Calculated properties

[r2SCAN+rVV10] clean SnO2(110) (rutile), ligand transfer O* + BBr3 → O-BBr2* + Br*, which hands Br to a top Sn atom (originally bonded to 5 O), periodic surface cell, 1.29 nm² in area (remark: sensitive to the slab's thickness): length of the newly formed Br-Sn bond in the product = 2.51 Å, length of the newly formed B-O bond in the product = 1.33 Å
[r2SCAN+rVV10] rutile TiO2 with 1 Sb for Ti and 1 N for O in 16 formula units, lowest arrangement found, stress-free, space group Fmm2, the ideal rutile cell's axes a ≤ b (remark: this method missed its lab check; functionals disagree on whether it's polar; the cell is polar, so this may be a frozen ferroelectric's response; undoped rutile TiO2 comes out much too soft): polar soft-mode frequency ωSM along a = 60 cm⁻¹, frequency of the soft mode polarized along b = 60 cm⁻¹, ω_soft (E ∥ c) = 35 cm⁻¹, Δε_soft/ε_ion along a = 0.14, ratio of the soft-mode dielectric strength to the ionic permittivity along b = 0.14, Δε_soft/ε_ion along c = 0.77
[DFT (r2SCAN)] amorphous indium-zinc oxide (1:5 In:Zn), Zn atom (bonded to 4 O; 2.43 Å from the defect) at interstitial H (charge +1; as a hydroxyl; nearest metals Zn at 2.3 Å, Zn at 2.4 Å, In at 2.5 Å, In at 2.7 Å and Zn at 2.9 Å) (remark: not checked against measurements; a learned potential made the glass; without the cell's charged background, about 0.2 eV higher per unit of positive charge; with the core hole its sign may differ): ΔEB(Zn 1s, initial state) with respect to the pristine-film Zn average = -0.04 eV, Zn 1s binding energy shift without final-state effects, relative to the same atom in the absence of the defect = 0.14 eV
[harmonic transition-state theory on r2SCAN+rVV10//rev-vdW-DF2] the reaction Mo(OH)Cl4* + H* → MoCl4* + H2O* on Mo/N-terminated β-Mo2N(001) (remark: the same calculation in rev-vdW-DF2 missed its lab check on barriers; may include the slab's own magnetism; only an estimate, as no saddle converged): log10 k_fwd (s⁻¹ per site, unit coverages) at 200 °C = -5.7, log10 k_fwd (s⁻¹ per site, unit coverages) at 300 °C = -2.2, log10 k_fwd (s⁻¹ per site, unit coverages) at 400 °C = 0.2, log10 of the backward rate constant in site⁻¹ s⁻¹ at 300 °C and unit coverages = 0.3
[HSE06 on r2SCAN geometries] amorphous indium-gallium oxide (3:1 In:Ga), O atom (bonded to 1 In and 3 Ga; 3.23 Å from the defect) at interstitial H (charge +1; as a hydroxyl; nearest metals In at 2.6 Å, Ga at 2.6 Å, Ga at 2.7 Å, In at 2.9 Å and In at 2.9 Å) (remark: such values missed their lab check; a learned potential made the glass; the sign means little, as η is near 1): C_Q(¹⁷O) = 2.19 MHz
[r2SCAN with semicore states] a-InGaZnO (In:Ga:Zn = 2:1:1), O atom (bonded to 4 In at 2.12 to 2.24 Å), melt-quench model no. 8, without defects (remark: such values missed their lab check; a learned potential made the glass): C_Q(¹⁷O) = -2.35 MHz
[DFT (r2SCAN)] amorphous In-Ga oxide (In:Ga = 1:2), Ga atom (bonded to 5 O; 2.23 Å from the defect) at an O vacancy (charge +2; the missing O was bonded to 1 In and 2 Ga; nearest metals Ga at 2.1 Å, Ga at 2.2 Å, In at 2.9 Å, In at 3.3 Å and Ga at 3.4 Å) (remark: such values missed their lab check; a learned potential made the glass): ⁷¹Ga quadrupole coupling constant (C_Q) = 10.7 MHz, asymmetry parameter η of the electric field gradient tensor = 0.64
[DFT (r2SCAN)] theta-aluminum(III) oxide, silicon substitutional on aluminum, 4-fold O-coordinated Al site, mean distance 1.77 Å, total magnetic moment 1 μB for q = 0 and 0 μB for q = -1 (remark: one charge is never the lowest (negative U); such barriers missed their lab check, and real ones can be far lower): classical electron-capture energy barrier from the crossing of the configuration-coordinate curves, initial charge 0 = 0.34 eV, classical hole-capture energy barrier from the crossing of the configuration-coordinate curves, initial charge -1 = 1.88 eV
[DFT (r2SCAN)] an extra F atom in amorphous Ti47N33O20, mean over cells, at the highest saddle of the easiest endless path (remark: a learned potential made the glass): fluorine–host closest-approach distance = 1.96 Å, number of nearest neighbours of F = 3.7
[rev-vdW-DF2] reaction Rh(CH2CHCHCH2)(Cp)* → Rh(CH2CHCHCH2)* + (Cp)* on Rh(211) precovered with 7.9 NH per nm², slab area 1.78 × 10⁻¹⁴ cm² per cell (remark: this method missed its lab check on clean surfaces' barriers): Ea from the adsorbed reactant = 0.48 eV, transition-state energy relative to the gas-phase reactant = -0.48 eV
[ωB97M-V//ωB97X-D3(BJ)] gas-phase dissociative electron attachment e⁻ + YCp2H → YCpH⁻ + Cp (remark: not checked against measurements): thermochemical reaction threshold ΔE(0 K) = 4.07 eV
[rev-vdW-DF2] adsorbed SiCl4 on the Co/Si-terminated (100) surface of CoSi at a cyclopentadienyl precoverage of 1.9 nm⁻², slab area 1.56 × 10⁻¹⁴ cm² per cell: Bader charge on the adsorbate (net) = -0.06 e, change in work function due to adsorption = -0.16 eV, wavenumber of the stiffest harmonic adsorbate mode = 589 cm⁻¹
[ωB97M-V//ωB97X-D3(BJ)] gas-phase addition pathway from OsO4 + H2S to OsO3(OH)(SH): quantum tunnelling correction factor at 100 °C from the Eckart model for the highest transition state = 6.2, quantum tunnelling correction factor at 200 °C from the Eckart model for the highest transition state = 2.8, quantum tunnelling correction factor at 300 °C from the Eckart model for the highest transition state = 2, quantum tunnelling correction factor at 400 °C from the Eckart model for the highest transition state = 1.6
[r2SCAN+rVV10] 6-atom Cu nanocluster on NH2- and H-functionalized Si(100)-(2×1) (one of each per dimer, all NH2 along one edge of the row) (remark: this method missed its lab check; reactions weren't searched for, so a lower one may exist): energy of a surface-bond-breaking form relative to the ground-state intact form = -1.21 eV
[rev-vdW-DF2] MoCl5 adsorbed on CO-precovered Mo(110) with 10.7 CO per nm², slab area 1.12 × 10⁻¹⁴ cm² per cell (remark: an adsorbed state may be short-lived; only a state on top of the layer, and a chemisorbed one may have been missed; it may split as it lands): Bader charge on the adsorbate (net) = 0.16 e, change in work function due to adsorption = -0.51 eV, wavenumber of the stiffest harmonic adsorbate mode = 429 cm⁻¹
[r2SCAN+rVV10] a-HfO2 with OH coverage of 6.7 nm⁻², surface Hf atom (bonded to 6 O, and to F of the adsorbate; 3.3 Å below the adsorbate-free surface's top heavy atom) beside intact adsorbed CH3F, adsorption density 0.84 nm⁻² (remark: one small patch, and a learned potential made the glass): minimum bond distance r_min(Hf–O) = 1.98 Å, d_max(Hf–O) = 2.24 Å, interatomic distance of the Hf-F bond (substrate to adsorbate) = 2.42 Å